Calculations on interstitial Ar in cubic Sc2O3 (Ia-3) with hybrid DFT (HSE06) (remark: the carriers may be the host's own; a lower state may be missing; a charge may not be stable; this method missed its lab check) yield a minimum stable charge state of -2 e. With r2SCAN with HSE06 band edges, we obtain for the point defect Bi(Se) in cubic magnesium zinc selenide (MgZn7Se8) (F-43m) (site 16e of an ordered alloy, 4 Zn neighbours, ⟨d⟩ = 2.47 Å) (remark: this method missed its lab check) a minimum stable charge state of -1 e.